According to DFT (r2SCAN), FeOCl-type zirconium nitride iodide has a density-of-states mass of the holes of 0.69 mₑ, a holes' distance to the next band at their edge of 0.25 eV, a holes' least distance to the next band, among the states near their edge of 0.17 eV and a mean electron mass within the layers of 0.31 mₑ.